[DFT (r2SCAN)] Sr3MgPtO6 in R-3c: mean longitudinal optical phonon energy = 52 meV